DFT results

Calculations on Ag2Au (I4/mmm) with rSCAN yield a calculated band gap of 0.0 eV.
With WC, we obtain for InAl2GaBAs5 (Cm) (+3% (001) biaxial strain) a calculated smallest direct gap of 0.609 eV.
Calculations on Mg2CdZnSeS3 (Pm) with AM05 yield a calculated band gap of 1.9 eV.
Calculations on YSc4InN6 (Pmmm) with PBEsol yield a volume of 12 Å³ per atom.
With LDA, we obtain for Ag3Cu (P6_3/mmc) a density of states within about 0.2 eV of the Fermi level of 0.310 states/eV per atom.
With PBEsol, we obtain for MgPbZnSe3 (P3m1) (lattice parameters set to MgHgZnSe3 values) a lowest optical phonon at the zone centre (negative if imaginary) of -25.69 cm⁻¹.
With r2SCAN+rVV10, we obtain for ZrMoSe4 (P-6m2) a volume of 23 Å³ per atom.
Calculations on Al4P2AsSb (P-4m2) with r²SCAN (remark: without LO-TO splitting) yield a highest zone-center phonon frequency of 440 cm⁻¹.